DFT results

Sc2YBAs4 (Pmmm), at 5 GPa
functional: r2SCAN
lattice constant a: 3.577 Å
lattice constant b: 5.567 Å
lattice constant c: 7.645 Å
density: 5.338 g/cm³
mean distance to the nearest neighbour: 2.529 Å
mean distance from the B site to its 6 nearest neighbours: 2.492 Å

ZnN2 (I4/mmm)
functional: PBE
volume: 21.8 Å³ per atom

trigonal ordered In$_{0.125}$Ga$_{0.875}$N (P3m1)
functional: PET-MAD-S 1.6+D3(BJ) (machine-learned potential)
formation energy: -0.62 eV per atom

orthorhombic MoW$_{2}$ (Fmmm), on the lattice of TaW2
functional: PBE
density of states within about 0.2 eV of the Fermi level: 0.497 states/eV per atom
mean Fermi velocity: 7.567 10⁵ m/s

Sr2Zn5Cd5 (P-6m2)
functional: PBE
calculated band gap: 0.00 eV

Zn3Se2Te (P63mc)
functional: PBE
hole mass (harmonic mean over directions): 0.242 m_e

trigonal In$_{2}$Ga$_{4}$Sb$_{3}$As$_{3}$ (P3m1)
functional: PET-OMat-S (machine-learned potential)
remark: without LO-TO splitting
highest zone-center phonon: 236 cm⁻¹

rock-salt zirconium monocarbide (Fm$\bar{3}$m)
functional: PBEsol
elastic Debye temperature: 710.3 K
expt.: Debye temperature = 700 K (from elastic constants, per gram-atom basis, average or preferred value)

Sc2RuBiO6 (R3)
functional: PBEsol
density of states within about 0.2 eV of the Fermi level: 0.457 states/eV per atom
spin polarisation near the Fermi level: -95.15 %
largest spin moment on one atom: 0.760 μB

TiTa5C6 (P-3m1)
functional: PET-OMAD-S (machine-learned potential)
bulk modulus: 293 GPa

tetragonal ordered Ba$_{0.5}$Sr$_{0.5}$WO$_{4}$ (I$\bar{4}$), +1.5% biaxial strain in the (001) plane
functional: PET-OMat-S (machine-learned potential)
volume: 16.8 Å³ per atom

MnSbSe2I (C2/m), spins ferromagnetic
functional: PBE
magnetic moment: 1.00 μB per atom